First-principles data

SnFe₂Mn [No. 123], lattice fixed to that of MnFe₂Al by optB86b-vdW => electronic density of states near the Fermi level (within about 0.4 eV) 0.988 states/eV per atom, DOS spin polarization near EF 21.69 %, highest spin moment of any atom 2.630 μ_B